First-principles data

Crystal & Space group & Theory & Remark & Conduction-band effective mass [m_e] \\
\hline
RbMgAuSe$_{2}$ & Cmme & PBEsol & - & 0.32 \\
TlLiCa$_{3}$O$_{4}$ & Cm & r²SCAN+D4 & - & 0.99 \\
Au$_{2}$CdSiSe$_{3}$Te & Cm & r2SCAN & - & 0.15 \\
ordered GaP$_{0.8}$Sb$_{0.2}$ & Cm & vdW-DF2 & doubtful & 0.19 \\
LiSr$_{2}$AgP$_{2}$ & P-6m2 & r2SCAN & - & 0.42 \\
NaInSnF$_{6}$ & P312 & r2SCAN & - & 0.64 \\
LiZn$_{2}$GaSe$_{4}$ & I-42m & r2SCAN & - & 0.18 \\
Sr2CaO3 & P-3m1 & WC & - & 0.53 \\